formula; system; functional; remark; result
the reaction HCOOH* → HCOO* + H* on Ru(0001) precovered with 3.1 Me-amd per nm²; 1.59 nm² cell, Me-amd: N,N'-dimethylacetamidinate; harmonic transition-state theory on rev-vdW-DF2; "this method missed its lab check on clean surfaces' barriers; any barrier to entering the layer is left out"; log10 of the reaction probability per collision from the gas (300 °C, if the layer doesn't block it) -0.2
reaction Rh(acac)(cod)* → Rh(cyclo[CH2CH2CHCHCH2CHCHCH])(acac)* + H* on Rh(211) precovered with 7.9 NH per nm²; 1.78 nm² cell, acac: acetylacetonate, cod: 1,5-cyclooctadiene; harmonic transition-state theory on optB88-vdW//rev-vdW-DF2; "the same calculation in rev-vdW-DF2 missed its lab check on clean surfaces' barriers; the surface itself rearranges; any barrier to entering the layer is left out; may be too fast, as any rise to the separated fragments isn't counted"; log10 of the reaction probability per collision from the gas (300 °C, if the layer doesn't block it) -3.1
MoO2Cl2* → MoO2Cl* + Cl* on Mo(321) precovered with 12.6 NH/nm²; 1.11 nm² of surface per periodic cell; harmonic transition-state theory on rev-vdW-DF2; "this method missed its lab check on clean surfaces' barriers; the saddle has no imaginary mode on a rigid slab; may be too fast, as any rise to the separated fragments isn't counted"; log10 of the reaction probability per collision from the gas (300 °C, if the layer doesn't block it) 0.0
conversion of adsorbed Ir(acac)(CO)2 into Ir(CH3C(O)CC(CH3)O)(CO)2* and H* on Ir(211) pre-covered with 4.4 Al atoms nm⁻²; 1.82 nm² cell, acac: acetylacetonate; harmonic transition-state theory on RPBE//rev-vdW-DF2; "only an estimate, as no saddle converged; may be too fast, as any rise to the separated fragments isn't counted"; log10 of the reaction probability per collision from the gas (300 °C) -0.6